First-principles data

## ZnAuYLa (space group F-43m)
PBEsol+SOC results
computed band gap: 0.00 eV

## TaNaKRbSe4 (space group I-4)
r2SCAN+D3(BJ)-ATM results
formation energy: -1.25 eV per atom

## InMnAgS3 (space group P1), +2% biaxial strain in the (001) plane, other dimensions held
Hartree-Fock results
largest spin moment on one atom: 4.788 μB
energy relative to the unstrained cell: 6.988 meV/atom
mean in-plane stress, positive in tension: 1.990 GPa

## Cu2SrO2 (space group I41/amd), +2% uniaxial strain along [001]
TM results
energy relative to the unstrained cell: 2.489 meV/atom
uniaxial stress, positive in tension: 2.756 GPa